First-principles data

Calculations on the LaRu₂Si₂N (100) surface in I4/mmm (6.1 Å thick layer) with hybrid DFT (HSE06) yield a theoretical band gap of 0.0 eV.
With hybrid DFT (HSE06), we obtain for Ag₅Cu₂ in C2/m a theoretical band gap of 0.0 eV.
With hybrid DFT (HSE06), we obtain for the Ba₂Zn₂O₂SeTe (11-20) surface in P3m1 (10.5 Å thick layer) a theoretical band gap of 2.8 eV.
With HSE12, we obtain for SrAuSbTe₃ in P2₁/m a theoretical band gap of 0.9 eV.